Relaxed structures from a DFT study of the reaction MgCp2 → Mg(C5H5)* + C5H5* (dissociative adsorption) on bare TiN(100)

They can include metastable forms and reference structures, such as a clean host or a free molecule. Learned potentials proposed many of the starting structures, and made any amorphous part.

A slab (C10H10MgN52Ti52), relaxed in r2SCAN+rVV10 with the first 52 atoms held:
125
Lattice="10.77 0 0 0 10.77 0 0 0 27.5" pbc="T T F"
N 0 0 6
Ti 2.071 0.414 6
N 4.142 0.828 6
Ti 6.213 1.243 6
N 8.285 1.657 6
Ti 10.356 2.071 6
N 1.657 2.485 6
Ti 3.728 2.9 6
N 5.799 3.314 6
Ti 7.87 3.728 6
N 9.941 4.142 6
Ti 1.243 4.557 6
N 3.314 4.971 6
Ti 5.385 5.385 6
N 7.456 5.799 6
Ti 9.527 6.213 6
N 0.828 6.628 6
Ti 2.9 7.042 6
N 4.971 7.456 6
Ti 7.042 7.87 6
N 9.113 8.285 6
Ti 0.414 8.699 6
N 2.485 9.113 6
Ti 4.557 9.527 6
N 6.628 9.941 6
Ti 8.699 10.356 6
Ti 0 0 8.112
N 2.071 0.414 8.112
Ti 4.142 0.828 8.112
N 6.213 1.243 8.112
Ti 8.285 1.657 8.112
N 10.356 2.071 8.112
Ti 1.657 2.485 8.112
N 3.728 2.9 8.112
Ti 5.799 3.314 8.112
N 7.87 3.728 8.112
Ti 9.941 4.142 8.112
N 1.243 4.557 8.112
Ti 3.314 4.971 8.112
N 5.385 5.385 8.112
Ti 7.456 5.799 8.112
N 9.527 6.213 8.112
Ti 0.828 6.628 8.112
N 2.9 7.042 8.112
Ti 4.971 7.456 8.112
N 7.042 7.87 8.112
Ti 9.113 8.285 8.112
N 0.414 8.699 8.112
Ti 2.485 9.113 8.112
N 4.557 9.527 8.112
Ti 6.628 9.941 8.112
N 8.699 10.356 8.112
N 0 -0.001 10.241
Ti 2.072 0.414 10.228
N 4.143 0.828 10.242
Ti 6.213 1.242 10.228
N 8.285 1.656 10.242
Ti 10.357 2.071 10.229
N 1.658 2.484 10.241
Ti 3.727 2.899 10.227
N 5.798 3.314 10.241
Ti 7.87 3.729 10.229
N 9.941 4.142 10.24
Ti 1.242 4.555 10.23
N 3.313 4.971 10.242
Ti 5.386 5.386 10.227
N 7.455 5.799 10.239
Ti 9.526 6.213 10.231
N 0.829 6.628 10.243
Ti 2.901 7.042 10.227
N 4.971 7.456 10.243
Ti 7.041 7.87 10.229
N 9.113 8.284 10.242
Ti 0.415 8.699 10.227
N 2.486 9.112 10.242
Ti 4.557 9.527 10.228
N 6.627 9.942 10.243
Ti 8.698 10.355 10.227
Ti 4.143 0.829 12.239
Ti 8.285 1.655 12.235
Ti 1.66 2.48 12.241
Ti 5.796 3.316 12.236
Ti 9.941 4.139 12.235
Ti 3.315 4.971 12.238
Ti 7.45 5.799 12.241
Ti 0.83 6.628 12.238
Ti 4.971 7.456 12.239
Ti 9.112 8.286 12.238
Ti 2.486 9.114 12.239
Ti 6.627 9.942 12.24
Ti 0.003 10.768 12.236
N 2.072 0.412 12.389
N 6.214 1.244 12.397
N 10.355 2.071 12.385
N 3.728 2.899 12.39
N 7.871 3.727 12.382
N 1.243 4.557 12.39
N 5.383 5.385 12.388
N 9.528 6.214 12.389
N 2.899 7.041 12.393
N 7.042 7.872 12.392
N 0.414 8.698 12.392
N 4.557 9.527 12.392
N 8.7 10.356 12.396
H 8.649 5.635 14.69
H 1.03 3.641 14.778
H 7.162 3.397 14.945
H 10.356 1.374 14.999
C 8.257 5.221 15.612
C 0.758 3.137 15.699
C 10.763 1.946 15.821
C 7.482 4.039 15.754
Mg 9.534 3.677 16.766
C 8.488 5.751 16.908
C 1.076 3.588 17.006
C 7.237 3.84 17.136
H 9.038 6.652 17.134
C 10.61 1.663 17.201
H 1.661 4.463 17.248
H 10.087 0.816 17.62
H 6.662 3.034 17.568
C 7.86 4.897 17.849
C 0.508 2.679 17.934
H 7.84 5.038 18.92
H 0.587 2.738 19.01

A slab (C10H10MgN52Ti52), relaxed in r2SCAN+rVV10 with the first 52 atoms held:
125
Lattice="10.77 0 0 0 10.77 0 0 0 27.5" pbc="T T F"
N 0 0 6
Ti 2.071 0.414 6
N 4.142 0.828 6
Ti 6.214 1.243 6
N 8.285 1.657 6
Ti 10.356 2.071 6
N 1.657 2.485 6
Ti 3.728 2.9 6
N 5.799 3.314 6
Ti 7.87 3.728 6
N 9.942 4.142 6
Ti 1.243 4.557 6
N 3.314 4.971 6
Ti 5.385 5.385 6
N 7.456 5.799 6
Ti 9.527 6.214 6
N 0.828 6.628 6
Ti 2.9 7.042 6
N 4.971 7.456 6
Ti 7.042 7.87 6
N 9.113 8.285 6
Ti 0.414 8.699 6
N 2.485 9.113 6
Ti 4.557 9.527 6
N 6.628 9.942 6
Ti 8.699 10.356 6
Ti 0 0 8.112
N 2.071 0.414 8.112
Ti 4.142 0.828 8.112
N 6.214 1.243 8.112
Ti 8.285 1.657 8.112
N 10.356 2.071 8.112
Ti 1.657 2.485 8.112
N 3.728 2.9 8.112
Ti 5.799 3.314 8.112
N 7.87 3.728 8.112
Ti 9.942 4.142 8.112
N 1.243 4.557 8.112
Ti 3.314 4.971 8.112
N 5.385 5.385 8.112
Ti 7.456 5.799 8.112
N 9.527 6.214 8.112
Ti 0.828 6.628 8.112
N 2.9 7.042 8.112
Ti 4.971 7.456 8.112
N 7.042 7.87 8.112
Ti 9.113 8.285 8.112
N 0.414 8.699 8.112
Ti 2.485 9.113 8.112
N 4.557 9.527 8.112
Ti 6.628 9.942 8.112
N 8.699 10.356 8.112
N 0.001 0 10.243
Ti 2.07 0.42 10.233
N 4.141 0.828 10.244
Ti 6.211 1.243 10.227
N 8.285 1.659 10.242
Ti 10.36 2.073 10.235
N 1.657 2.486 10.24
Ti 3.722 2.901 10.234
N 5.798 3.313 10.243
Ti 7.873 3.729 10.229
N 9.942 4.142 10.239
Ti 1.245 4.554 10.214
N 3.316 4.97 10.239
Ti 5.384 5.383 10.231
N 7.457 5.799 10.244
Ti 9.53 6.211 10.232
N 0.828 6.627 10.239
Ti 2.899 7.038 10.233
N 4.971 7.455 10.243
Ti 7.043 7.869 10.227
N 9.114 8.284 10.242
Ti 0.416 8.698 10.227
N 2.485 9.114 10.243
Ti 4.556 9.525 10.226
N 6.628 9.941 10.241
Ti 8.7 10.357 10.226
Ti 4.142 0.826 12.238
Ti 8.285 1.659 12.236
Ti 5.8 3.314 12.236
Ti 9.949 4.146 12.244
Ti 3.305 4.97 12.244
Ti 7.458 5.797 12.239
Ti 0.829 6.625 12.238
Ti 4.972 7.454 12.239
Ti 9.114 8.283 12.237
Ti 2.484 9.113 12.238
Ti 6.629 9.942 12.236
Ti 0.001 10.767 12.238
Ti 1.655 2.495 12.254
N 1.242 4.56 12.318
N 2.072 0.412 12.404
N 6.214 1.241 12.396
N 10.353 2.068 12.385
N 3.733 2.898 12.385
N 7.87 3.726 12.401
N 5.387 5.385 12.401
N 9.527 6.215 12.396
N 2.9 7.043 12.395
N 7.043 7.87 12.395
N 0.414 8.7 12.398
N 4.557 9.527 12.395
N 8.698 10.355 12.395
H 1.683 2.068 15.069
C 1.502 3.135 15.14
H 10.043 3.262 15.194
C 0.23 3.766 15.22
H 3.566 3.986 15.189
C 2.497 4.148 15.219
C 0.439 5.162 15.348
C 1.84 5.399 15.346
H 10.435 5.915 15.41
H 2.323 6.364 15.406
Mg 1.335 4.138 17.248
H 1.709 1.701 19.009
C 1.549 2.766 19.099
H 10.095 2.932 19.172
C 0.291 3.415 19.184
H 3.626 3.582 19.151
C 2.561 3.757 19.174
C 0.525 4.809 19.311
C 1.927 5.019 19.305
H 10.538 5.572 19.41
H 2.426 5.972 19.4
